DFT results

* Sn on the Si site at the (110) twin boundary in MnP-type NiSi, one solute atom per 0.68 nm²: r2SCAN meta-GGA (remark: not checked against measurements) segregation energy at the most stable site, relative to a substitutional site in bulk NiSi (negative = favorable segregation) -0.12 eV